First-principles data

At the r2SCAN level, a neutral N vacancy in Ac2ScN3 (C2/c) shows a vacancy-induced change in total magnetic moment of 1 Bohr magnetons.
According to r2SCAN, a neutral Ca vacancy in Ca6Sn2O (Fm-3m) has a vacancy-induced change in total magnetic moment of 0.15 Bohr magnetons.
According to r2SCAN, a neutral Pt-site vacancy (V_Pt) in orthorhombic TaPt2 (#63) has a vacancy-induced change in total magnetic moment of 0.00 Bohr magnetons.
At the r2SCAN level, a neutral N vacancy in Mo6Ni3GaN2 (C2) shows a vacancy-induced change in total magnetic moment of 0.00 Bohr magnetons.
According to r2SCAN, a neutral N-site vacancy (V_N) in hexagonal Be3TaN3 (#187) has a vacancy-induced change in total magnetic moment of 1 Bohr magnetons.
According to r2SCAN, a neutral Sr-site vacancy (V_Sr) in monoclinic SrFeIr3In2Ge4 (#8) has a vacancy-induced change in total magnetic moment of 0.13 Bohr magnetons.
According to r2SCAN+rVV10, a neutral Se-site vacancy (V_Se) in rhombohedral Li3CdAsSe (#166) has a vacancy-induced change in total magnetic moment of 0.00 Bohr magnetons.
According to r2SCAN, a neutral N-site vacancy (V_N) in hexagonal Mg2ZnBN3 (#194) has a vacancy-induced change in total magnetic moment of 0.58 Bohr magnetons.
At the r2SCAN+U level, a neutral O vacancy in BiCoGeO5 (Pbam) shows a vacancy-induced change in total magnetic moment of 2 Bohr magnetons.
According to r2SCAN, a neutral Cu vacancy in sulvanite-type Cu3VTe4 (P-43m) has a vacancy-induced change in total magnetic moment of 0.00 Bohr magnetons.
According to r2SCAN, a neutral La-site vacancy (V_La) in monoclinic La3Au8Ga3 (#12) has a vacancy-induced change in total magnetic moment of 0.00 Bohr magnetons.
At the r2SCAN+rVV10 level, a neutral Se-site vacancy (V_Se) in monoclinic CuCd2InSe4 (#8) shows a vacancy-induced change in total magnetic moment of 0.00 Bohr magnetons.